Computed values

crystal, symmetry, case, method, remark, formation energy [eV]
tungsten mononitride, P3m1, "neutral nitrogen vacancy defect (Vac_{N}), W-rich chemical potentials, 36 atoms per supercell, biaxial ε∥ = +1% in (0001)", SCAN, doubtful: it includes the strain energy of another functional's geometry, -0.61
PdPtGeSi, Pm, "neutral germanium vacancy defect (Vac_{Ge}) (next to 2 Pd, 4 Pt and 2 Si), 32-atom host supercell, chemical potentials taken from the elemental phases", PET-OMAD-S (machine-learned potential), -, 1.25
CdHgTe2, Cm, "neutral Cd vacancy (site 1 of 3), 36-atom cell, from the pure elements", DFT-PBE, doubtful: it includes the strain energy of another functional's geometry, 1.43
ordered Si0.5Ge0.5, Amm2, "neutral germanium vacancy defect (Vac_{Ge}) (next to 2 Ge and 2 Si), biaxial ε∥ = -1.2% in (100) ({110} in cubic indices), 32 atoms/cell, Ge-rich chemical potentials", DFT-r2SCAN, doubtful: it includes the strain energy of another functional's geometry, 3.58
GeSiCSn, P3m1, "neutral tin self-interstitial (Sn_{i}), 36-atom host supercell, chemical potentials taken from the elemental phases", PET-OMat-S (machine-learned potential), -, 4.40
ZnMg2O3, P-3m1, "neutral zinc vacancy defect (Vac_{Zn}), biaxial ε∥ = +3% in (0001) ({111} in cubic indices), 24 atoms/cell, μi from the pure elements", LAK, doubtful: it includes the strain energy of another functional's geometry, 5.81
MoWTaSi6, Cm, "neutral hydrogen interstitial (H_{i}), 27-atom host supercell, chemical potentials taken from the elemental phases", SCAN, doubtful: it includes the strain energy of another functional's geometry, 0.70
ordered Cd0.5Zn0.5S0.5Se0.5, P3m1, "neutral cadmium-on-sulfur antisite defect (Cd_{S}), 36-atom host supercell, chemical potentials taken from the elemental phases", MACE-MPA-0 (machine-learned potential), -, 2.83
MnZnTe2, R3m, "neutral Te-on-Mn antisite, 28-atom cell, from the pure elements", DFT (LDA), not the ground state; doubtful: it includes the strain energy of another functional's geometry, -0.24
Al5CuMoW, Cmmm, "neutral copper vacancy defect (Vac_{Cu}), +1.5% biaxial strain in the (110) plane of the ordered structure, 32-atom supercell, referenced to the pure elements", PET-OMat-S (machine-learned potential), -, 1.35
RuFe7, P-6m2, "neutral iron vacancy defect (Vac_{Fe}) (site 3 of 3), supercell of 24 atoms, under ruthenium-rich conditions", DFT (LDA), doubtful: it includes the strain energy of another functional's geometry, 4.95
Ni4TaTi, F-43m, "neutral titanium vacancy defect (Vac_{Ti}), 24-atom host supercell, chemical potentials taken from the elemental phases", RPBE, doubtful: it includes the strain energy of another functional's geometry, 1.77
half-Heusler LuPtBi, F-43m, "neutral Bi-on-Pt antisite, 24-atom cell, from the pure elements", DFT-PBE, doubtful: it includes the strain energy of another functional's geometry, 6.70
PtMo2TiS8, P3m1, "neutral sulfur vacancy defect (Vac_{S}) (site 6 of 8), 36-atom host supercell, chemical potentials taken from the elemental phases", PET-OMat-S (machine-learned potential), doubtful: it includes the strain energy of another functional's geometry, 2.88
monoclinic hafnium dioxide, -, "neutral oxygen vacancy defect (Vac_{O}) (3-fold site), supercell of 24 atoms, under oxygen-rich conditions", SevenNet-l3i5 (machine-learned potential), -, 6.99
ordered Hf0.25Zr0.5Ti0.25O2, I-4, "neutral zirconium vacancy defect (Vac_{Zr}) (4-fold site), 24-atom host supercell, chemical potentials taken from the elemental phases", MACE-MPA-0 (machine-learned potential), -, 15.24
RhCeAs, Pnma, "neutral arsenic-on-rhodium antisite defect (As_{Rh}), 24-atom host supercell, chemical potentials taken from the elemental phases", MACE-MPA-0 (machine-learned potential), -, 1.12
MoTiS2Se2, P3m1, "neutral molybdenum-on-titanium antisite defect (Mo_{Ti}), 24-atom host supercell, chemical potentials taken from the elemental phases", r2SCAN+rVV10, -, 1.93
Al2GaIn3Sb6, P3m1, "neutral indium vacancy defect (Vac_{In}) (site 1 of 3), 36-atom host supercell, chemical potentials taken from the elemental phases", DFT-r2SCAN, doubtful, 2.44
ZrHfCN, P4/mmm, "neutral boron interstitial (B_{i}), 32-atom host supercell, chemical potentials taken from the elemental phases", DFT-r2SCAN, -, 4.75
ordered W0.5Mo0.5S0.5Se1.5, P3m1, "neutral selenium vacancy defect (Vac_{Se}) (site 1 of 3), 24-atom host supercell, chemical potentials taken from the elemental phases", DFT-PBE, doubtful: it includes the strain energy of another functional's geometry, 2.57
SnSi5C6, P3m1, "neutral tin vacancy defect (Vac_{Sn}), 48-atom host supercell, chemical potentials taken from the elemental phases", DFT-PBEsol, -, 4.01
iridium(IV) oxide, P42/mnm, "neutral oxygen vacancy defect (Vac_{O}), supercell of 24 atoms, under oxygen-rich conditions", DFT-r2SCAN, -, 3.75
MoTaS4, P-6m2, "neutral molybdenum vacancy defect (Vac_{Mo}), 24-atom host supercell, chemical potentials taken from the elemental phases", PBE+D3(BJ), -, 6.85
Nb2S3Se, P3m1, "neutral S vacancy (site 2 of 3), 24-atom cell, from the pure elements", PET-OMAD-S (machine-learned potential), doubtful: it includes the strain energy of another functional's geometry, 2.93
quartz-type beryllium difluoride, P3121, "neutral beryllium vacancy defect (Vac_{Be}), supercell of 27 atoms, under beryllium-rich conditions", r2SCAN+rVV10, -, 12.86
MgSn3O4, Pmm2, "neutral Mg-on-Sn antisite (site 2 of 2), 32-atom cell, from the pure elements", rev-vdW-DF2, -, -1.98
ordered Sn0.125Si0.875, Cmm2, "neutral silicon vacancy defect (Vac_{Si}) (site 2 of 5), supercell of 24 atoms, under tin-rich conditions", DFT-PBEsol, -, 2.12
Al2Cu3Ru3, R-3m, "neutral copper vacancy defect (Vac_{Cu}) (next to 2 Cu and 6 Ru), 32-atom host supercell, chemical potentials taken from the elemental phases", PET-MAD-S 1.6 (machine-learned potential), -, 1.14
α-PbMgNa2, -, "neutral sodium vacancy defect (Vac_{Na}), 32-atom host supercell, chemical potentials taken from the elemental phases", PET-OMat-S (machine-learned potential), -, 0.64
ordered NaCl0.5Br0.5, R-3m, "neutral chlorine-on-bromine antisite defect (Cl_{Br}), 28-atom host supercell, chemical potentials taken from the elemental phases", r2SCAN+rVV10, -, -0.37
tetragonal strontium titanium oxide, I4/mcm, "neutral titanium-on-strontium antisite defect (Ti_{Sr}), 40-atom host supercell, chemical potentials taken from the elemental phases", DFT-r2SCAN, doubtful: it includes the strain energy of another functional's geometry, 3.96